Calculated properties

- monoclinic Pb6S5Te (C2/m, no. 12): MACE-MPA-0 (machine-learned potential) (remark: without LO-TO splitting) highest zone-center phonon 195 cm⁻¹
- tetragonal Ga6CoBa (P4/mmm, no. 123): LDA formation energy -0.36 eV per atom